## (101)-oriented alpha-cristobalite SiO2 with 4.9 Q3 Si-OH surface sites per nm², band of the wag of CH2 bonded to C and N (mixed with the umbrella of CH3 bonded to C; the lower in wavenumber of 2 such; one mode per cell) at the reacting site after the step O-H* + SiMe3(NEt2) → O-SiMe2(NEt2)* + CH4, supercell cross-section 1.6 nm²
PBEsol results
remark: such values missed their lab check in r2SCAN+rVV10; the product may have lower forms
ω_harm: 1313 1/cm